Formula & Symmetry & System & Method & Remark & Result \\
\hline
21R-carborundum & - & +4.5% [0001] uniaxial strain, lateral dimensions fixed & GGA-PBEsol & - & mean distance to the nearest neighbour 1.901 Å; shortest distance from Si to its first shell of neighbours 1.901 Å; longest distance from Si to its first shell of neighbours 1.964 Å \\
Ba$_{2}$SnTiO$_{6}$ (barium tin titanium oxide) & P4/mmm, No. 123 & at the lattice parameters of Pb$_{2}$SnTiO$_{6}$ & GGA-PBEsol & - & mean distance to the nearest neighbour 2.150 Å; mean distance from the Ba site to its first shell of neighbours 2.835 Å \\
LaLuIn$_{2}$O$_{6}$ (lanthanum lutetium indium oxide) & R32, No. 155 & at the lattice parameters of LaBiIn$_{2}$O$_{6}$ & GGA-PBEsol & - & mean distance to the nearest neighbour 2.169 Å; mean distance from the Lu site to its 3 nearest neighbours 2.153 Å \\
Re$_{2}$SeMoO$_{12}$ & P4mm, No. 99 & at the lattice parameters of Re$_{2}$WMoO$_{12}$ & GGA-PBEsol & - & mean distance to the nearest neighbour 1.798 Å; mean distance from the Se site to its 6 nearest neighbours 1.953 Å \\
zirconium disulphide & - & ultrathin sheet & GGA-PBEsol & - & mean distance to the nearest neighbour 2.549 Å; height between the outermost atoms 2.895 Å; lattice constant a 3.633 Å; mean distance from the Zr site to its 6 nearest neighbours 2.549 Å \\
Cd$_{2}$Sn$_{2}$S$_{3}$Te & P3m1, No. 156 & at the lattice parameters of Cd$_{2}$Zn$_{2}$S$_{3}$Te & GGA-PBEsol & - & mean distance to the nearest neighbour 2.560 Å; mean distance from the Sn site to its 4 nearest neighbours 2.638 Å \\
InAlO2 & R-3m & on the lattice of AgAlO2 & r²SCAN & - & mean distance to the nearest neighbour 2.072 Å; mean distance from the In site to its 12 nearest neighbours 2.733 Å \\
Sc$_{5}$AlN$_{6}$ (scandium aluminum nitride) & R3, No. 146 & at the lattice parameters of Ga$_{5}$AlN$_{6}$ & GGA-PBE & - & mean distance to the nearest neighbour 1.914 Å; mean distance from the Sc site to its 4 nearest neighbours 2.000 Å \\
NaLaTi2O6 & I-42m & +1.5% shear strain between [110] and [001] & GGA-PBEsol & doubtful: the cells may differ in a second way, such as a distortion that only some of them made, so their differences needn't come from the stated change & mean distance to the nearest neighbour 2.017 Å; shortest distance from O to its first shell of neighbours 1.901 Å; longest distance from O to its first shell of neighbours 1.986 Å \\
CoZnTe$_{2}$ (cobalt zinc telluride) & P$\bar{4}$m2, No. 115 & +3% (001) biaxial strain, out-of-plane dimension fixed & GGA-PBEsol & - & mean distance to the nearest neighbour 2.571 Å; shortest distance from Zn to its first shell of neighbours 2.662 Å; longest distance from Zn to its first shell of neighbours 2.662 Å \\
Ga$_{4}$PAsSb$_{2}$ & I$\bar{4}$, No. 82 & at the lattice parameters of In$_{4}$PAsSb$_{2}$ & LDA & - & mean distance to the nearest neighbour 2.612 Å; mean distance from the Ga site to its 4 nearest neighbours 2.686 Å \\
P$_{2}$SeS$_{2}$ & - & ultrathin sheet & GGA-PBE & - & mean distance to the nearest neighbour 2.180 Å; height between the outermost atoms 2.763 Å; lattice constant a 4.777 Å; lattice constant b 11.77 Å; mean distance from the P site to its 3 nearest neighbours 2.206 Å \\